At the PBEsol ΔSCF on r²SCAN+rVV10 geometries level, a surface Pd atom (bonded to 12 Pd; 2.2 Å below the surface's top heavy atom; one of 16 alike) of uncovered (111) face of palladium shows a Pd 3d5/2 binding energy (referenced to the Fermi level, calibrated to one measured line) of 335.03 eV and a binding energy offset of the palladium 3d5/2 photoemission peak from the substrate's own peak of -0.06 eV.